1. SiPF7 [No. 198]: r2SCAN+rVV10 calculated energy gap 6.5 eV
2. Ac2Ge2O7 [No. 2]: DFT-HSE06 calculated energy gap 5.1 eV
3. Hf8Tl3PbC4 [No. 166]: DFT-r2SCAN calculated energy gap 0.0 eV
4. TbCuTe2 [No. 156]: DFT-HSE06 (remark: 4f levels left out) calculated energy gap 1.1 eV
5. Sc2HfO5 [C2/c]: DFT-HSE06 calculated energy gap 5.8 eV
6. MgZnAsI [No. 164]: DFT-HSE06 calculated energy gap 1.6 eV
7. PbHfS3 [Pnma]: G0W0 with spin-orbit coupling calculated energy gap 1.8 eV
8. CuHgCd2AlTe5 [No. 1]: r2SCAN+rVV10 calculated energy gap 0.8 eV
9. Li3AgIn4Se4S4 [R3m]: DFT-HSE06 calculated energy gap 0.5 eV
10. Fe2F9 [No. 155]: r2SCAN+U calculated energy gap 2.0 eV
11. Sr6Ca2YO9 [No. 148]: r2SCAN+rVV10 calculated energy gap 0.0 eV
12. Re4Si7 [P-4c2]: DFT-HSE06 calculated energy gap 1.1 eV [measured: ReSi1.75 (alloy): band gap = 0.16 eV (single crystal, thermal gap from resistivity slope above 300 K, current along a, intrinsic resistivity)]
13. TlPbF3 [No. 62]: HSE06 with spin-orbit coupling calculated energy gap 3.5 eV
14. Y3InTe6 [No. 141]: DFT-HSE06 calculated energy gap 0.6 eV
15. Cs2SnP2 [No. 72]: DFT-HSE06 calculated energy gap 2.1 eV
16. Ca2AlVO6 [No. 14]: DFT-HSE06 calculated energy gap 3.0 eV
17. Ca5In2P6 [Pbam]: DFT-HSE06 calculated energy gap 1.2 eV
18. KMgP7 [No. 19]: DFT-r2SCAN calculated energy gap 2.5 eV
19. Y3Sn2SbTe8 [No. 12]: DFT-HSE06 calculated energy gap 1.5 eV
20. Na12Li4Al4GeTe12 [I23]: DFT-HSE06 calculated energy gap 2.5 eV
21. MgTe [No. 225]: TASK calculated energy gap 2.3 eV [measured: MgTe (phase not stated): band gap = 3.49 eV]
22. AlSiCN [No. 31]: DFT-HSE06 calculated energy gap 4.0 eV
23. Pd3As2Se [No. 194]: DFT-r2SCAN calculated energy gap 0.0 eV
24. InSe [No. 62]: DFT-HSE06 calculated energy gap 1.9 eV [measured: InSe (phase not stated): band gap = 1.27 eV (single crystal, n-type, long-wavelength photoresponse cut-off, photocurrent spectrum cut-off)]
25. HfVO4 [No. 12]: r2SCAN+U calculated energy gap 1.4 eV
26. Be2PN3 [No. 62]: evGW0 calculated energy gap 6.9 eV
27. La(CO3)(NO3) [P-6m2]: DFT-HSE06 calculated energy gap 4.2 eV
28. PrFeO4 [No. 36]: DFT-HSE06 (remark: 4f levels left out) calculated energy gap 0.5 eV
29. TlBiSe2 [No. 166]: DFT-HSE06 calculated energy gap 0.5 eV
30. Ca2GaSiAs [No. 194]: DFT-HSE06 calculated energy gap 0.0 eV
31. RbAg3Sc2Te5 [Cmcm]: DFT-HSE06 calculated energy gap 1.4 eV
32. SrCdO2 [No. 227]: DFT-HSE06 calculated energy gap 3.2 eV